DFT results

Formula; Symmetry; Theory; Remark; Result
Hf3Zr3VBi2; P-62m; HSE06; -; formation enthalpy -0.29 eV atom⁻¹
orthorhombic ZnSn2SSe2; Cmc21; PBEsol; doubtful; hole conductivity effective mass (directional harmonic mean) 0.283 mₑ